Pr4O4Se3 (Amm2) was studied in r2SCAN, where its maximum thickness-extensional electromechanical coupling k_t² equals 4.2 %, its highest longitudinal piezoelectric stress constant equals 1.04 C m⁻², its max. clamped-film piezoelectric constant e31,f equals 2.32 C m⁻², its highest thin-film figure of merit for energy harvesting (e31,f²/ε) equals 16.3 GPa, its piezoelectric d coefficient for hydrostatic loading equals 0.6 pC/N and its minimum principal strain per unit electric field along the polar axis equals -0.8 pC/N. AuNdAs2 (Pnma) was studied in r2SCAN+rVV10, where its formation energy per atom equals -0.90 eV per atom.